Relaxed structures from a DFT study of BH2OC(CF3)(CHC(CF3)(O)) adsorbed on Ir(100)

They can include metastable forms and reference structures, such as a clean host or a free molecule. Learned potentials proposed many of the starting structures, and made any amorphous part.

A slab (BC5F6H3Ir125O2), relaxed in rev-vdW-DF2 with the first 75 atoms held:
142
Lattice="13.643 0 0 0 13.643 0 0 0 25" pbc="T T F"
Ir 0 0 6
Ir 2.729 0 6
Ir 5.457 0 6
Ir 8.186 0 6
Ir 10.914 0 6
Ir 0 2.729 6
Ir 2.729 2.729 6
Ir 5.457 2.729 6
Ir 8.186 2.729 6
Ir 10.914 2.729 6
Ir 0 5.457 6
Ir 2.729 5.457 6
Ir 5.457 5.457 6
Ir 8.186 5.457 6
Ir 10.914 5.457 6
Ir 0 8.186 6
Ir 2.729 8.186 6
Ir 5.457 8.186 6
Ir 8.186 8.186 6
Ir 10.914 8.186 6
Ir 0 10.914 6
Ir 2.729 10.914 6
Ir 5.457 10.914 6
Ir 8.186 10.914 6
Ir 10.914 10.914 6
Ir 1.364 1.364 7.929
Ir 4.093 1.364 7.929
Ir 6.822 1.364 7.929
Ir 9.55 1.364 7.929
Ir 12.279 1.364 7.929
Ir 1.364 4.093 7.929
Ir 4.093 4.093 7.929
Ir 6.822 4.093 7.929
Ir 9.55 4.093 7.929
Ir 12.279 4.093 7.929
Ir 1.364 6.822 7.929
Ir 4.093 6.822 7.929
Ir 6.822 6.822 7.929
Ir 9.55 6.822 7.929
Ir 12.279 6.822 7.929
Ir 1.364 9.55 7.929
Ir 4.093 9.55 7.929
Ir 6.822 9.55 7.929
Ir 9.55 9.55 7.929
Ir 12.279 9.55 7.929
Ir 1.364 12.279 7.929
Ir 4.093 12.279 7.929
Ir 6.822 12.279 7.929
Ir 9.55 12.279 7.929
Ir 12.279 12.279 7.929
Ir 0 0 9.859
Ir 2.729 0 9.859
Ir 5.457 0 9.859
Ir 8.186 0 9.859
Ir 10.914 0 9.859
Ir 0 2.729 9.859
Ir 2.729 2.729 9.859
Ir 5.457 2.729 9.859
Ir 8.186 2.729 9.859
Ir 10.914 2.729 9.859
Ir 0 5.457 9.859
Ir 2.729 5.457 9.859
Ir 5.457 5.457 9.859
Ir 8.186 5.457 9.859
Ir 10.914 5.457 9.859
Ir 0 8.186 9.859
Ir 2.729 8.186 9.859
Ir 5.457 8.186 9.859
Ir 8.186 8.186 9.859
Ir 10.914 8.186 9.859
Ir 0 10.914 9.859
Ir 2.729 10.914 9.859
Ir 5.457 10.914 9.859
Ir 8.186 10.914 9.859
Ir 10.914 10.914 9.859
Ir 1.365 1.366 11.833
Ir 4.102 1.358 11.82
Ir 6.828 1.36 11.827
Ir 9.549 1.369 11.774
Ir 12.284 1.357 11.799
Ir 4.127 4.066 11.848
Ir 6.834 4.09 11.818
Ir 9.54 4.115 11.788
Ir 12.291 4.108 11.795
Ir 1.37 6.812 11.808
Ir 4.091 6.814 11.808
Ir 6.813 6.827 11.804
Ir 9.552 6.832 11.799
Ir 12.284 6.828 11.807
Ir 4.084 9.549 11.806
Ir 9.545 9.545 11.805
Ir 12.281 9.545 11.806
Ir 1.365 9.555 11.811
Ir 6.818 9.554 11.807
Ir 4.085 12.277 11.807
Ir 6.821 12.278 11.816
Ir 9.534 12.255 11.783
Ir 12.281 12.267 11.808
Ir 1.357 4.062 11.852
Ir 1.333 12.306 11.854
Ir 2.753 2.721 13.649
Ir 10.928 2.75 13.619
Ir 0 5.467 13.631
Ir 2.737 5.453 13.634
Ir 5.46 5.476 13.637
Ir 8.194 5.505 13.624
Ir 10.913 5.469 13.621
Ir 0.002 8.185 13.628
Ir 2.728 8.181 13.628
Ir 5.455 8.191 13.627
Ir 8.182 8.194 13.626
Ir 10.911 8.185 13.628
Ir 2.728 10.915 13.634
Ir 5.451 10.907 13.625
Ir 8.183 10.912 13.629
Ir 10.908 10.897 13.62
Ir 13.631 10.901 13.637
Ir 2.736 13.637 13.643
Ir 5.455 13.605 13.631
Ir 10.856 13.611 13.591
Ir 13.632 2.748 13.703
Ir 8.252 2.832 13.677
Ir 8.215 13.636 13.689
Ir 13.597 13.622 13.711
Ir 5.476 2.704 13.783
O 12.831 1.451 15.26
H 5.811 2.099 15.363
C 10.463 0.668 15.543
C 11.436 1.851 15.453
B 7.071 2.802 15.509
C 8.899 0.736 15.577
O 8.347 2.081 15.718
H 10.817 13.534 16.24
H 6.91 3.649 16.34
F 12.474 3.691 16.622
C 11.487 2.772 16.697
F 8.762 12.303 16.761
F 7.001 13.604 16.82
C 8.354 13.591 16.783
F 10.33 3.435 16.891
F 11.718 2.021 17.805
F 8.79 0.493 17.946

A slab (BC5F6H3Ir125O2), relaxed in rev-vdW-DF2 with the first 75 atoms held:
142
Lattice="13.643 0 0 0 13.643 0 0 0 25" pbc="T T F"
Ir 0 0 6
Ir 2.729 0 6
Ir 5.457 0 6
Ir 8.186 0 6
Ir 10.914 0 6
Ir 0 2.729 6
Ir 2.729 2.729 6
Ir 5.457 2.729 6
Ir 8.186 2.729 6
Ir 10.914 2.729 6
Ir 0 5.457 6
Ir 2.729 5.457 6
Ir 5.457 5.457 6
Ir 8.186 5.457 6
Ir 10.914 5.457 6
Ir 0 8.186 6
Ir 2.729 8.186 6
Ir 5.457 8.186 6
Ir 8.186 8.186 6
Ir 10.914 8.186 6
Ir 0 10.914 6
Ir 2.729 10.914 6
Ir 5.457 10.914 6
Ir 8.186 10.914 6
Ir 10.914 10.914 6
Ir 1.364 1.364 7.929
Ir 4.093 1.364 7.929
Ir 6.822 1.364 7.929
Ir 9.55 1.364 7.929
Ir 12.279 1.364 7.929
Ir 1.364 4.093 7.929
Ir 4.093 4.093 7.929
Ir 6.822 4.093 7.929
Ir 9.55 4.093 7.929
Ir 12.279 4.093 7.929
Ir 1.364 6.822 7.929
Ir 4.093 6.822 7.929
Ir 6.822 6.822 7.929
Ir 9.55 6.822 7.929
Ir 12.279 6.822 7.929
Ir 1.364 9.55 7.929
Ir 4.093 9.55 7.929
Ir 6.822 9.55 7.929
Ir 9.55 9.55 7.929
Ir 12.279 9.55 7.929
Ir 1.364 12.279 7.929
Ir 4.093 12.279 7.929
Ir 6.822 12.279 7.929
Ir 9.55 12.279 7.929
Ir 12.279 12.279 7.929
Ir 0 0 9.859
Ir 2.729 0 9.859
Ir 5.457 0 9.859
Ir 8.186 0 9.859
Ir 10.914 0 9.859
Ir 0 2.729 9.859
Ir 2.729 2.729 9.859
Ir 5.457 2.729 9.859
Ir 8.186 2.729 9.859
Ir 10.914 2.729 9.859
Ir 0 5.457 9.859
Ir 2.729 5.457 9.859
Ir 5.457 5.457 9.859
Ir 8.186 5.457 9.859
Ir 10.914 5.457 9.859
Ir 0 8.186 9.859
Ir 2.729 8.186 9.859
Ir 5.457 8.186 9.859
Ir 8.186 8.186 9.859
Ir 10.914 8.186 9.859
Ir 0 10.914 9.859
Ir 2.729 10.914 9.859
Ir 5.457 10.914 9.859
Ir 8.186 10.914 9.859
Ir 10.914 10.914 9.859
Ir 1.344 1.346 11.829
Ir 4.095 1.369 11.803
Ir 6.821 1.363 11.816
Ir 9.545 1.36 11.825
Ir 12.275 1.357 11.828
Ir 1.365 4.09 11.809
Ir 4.094 4.092 11.81
Ir 6.82 4.093 11.819
Ir 9.545 4.098 11.822
Ir 12.286 4.105 11.806
Ir 1.368 6.824 11.804
Ir 4.091 6.819 11.805
Ir 6.819 6.822 11.81
Ir 9.544 6.816 11.808
Ir 12.276 6.824 11.801
Ir 4.091 9.546 11.798
Ir 6.818 9.542 11.802
Ir 9.55 9.548 11.798
Ir 1.344 9.565 11.832
Ir 12.292 9.561 11.825
Ir 1.361 12.279 11.825
Ir 4.096 12.278 11.796
Ir 6.821 12.278 11.803
Ir 9.547 12.283 11.813
Ir 12.285 12.279 11.831
Ir 2.764 0.004 13.619
Ir 2.727 2.729 13.627
Ir 5.441 2.725 13.629
Ir 10.915 2.728 13.645
Ir 0.003 2.754 13.626
Ir 0.001 5.463 13.625
Ir 2.727 5.458 13.628
Ir 5.452 5.463 13.629
Ir 8.18 5.47 13.63
Ir 10.919 5.468 13.625
Ir -0.001 8.162 13.632
Ir 2.73 8.183 13.627
Ir 5.452 8.187 13.627
Ir 8.187 8.19 13.627
Ir 10.911 8.179 13.625
Ir 2.762 10.902 13.619
Ir 5.459 10.913 13.623
Ir 8.17 10.905 13.618
Ir 10.877 10.89 13.617
Ir 5.455 13.635 13.625
Ir 8.173 13.627 13.63
Ir 8.168 2.728 13.67
Ir 13.64 10.884 13.705
Ir 10.904 13.631 13.703
Ir 0.061 0.05 13.814
H 7.894 2.731 15.254
O 13.46 11.388 15.645
B 10.645 2.509 15.694
C 11.25 0.108 15.785
C 12.753 0.131 15.789
C 0.084 12.701 15.781
H 13.129 1.038 16.275
F 10.841 11.411 16.331
O 10.793 1.331 16.36
H 10.398 3.471 16.373
F 2.302 12.083 16.488
C 10.591 12.694 16.701
F 9.252 12.849 16.737
C 1.267 12.911 16.75
F 1.738 0.537 16.753
F 0.84 12.634 18.005
F 11.056 12.827 17.965
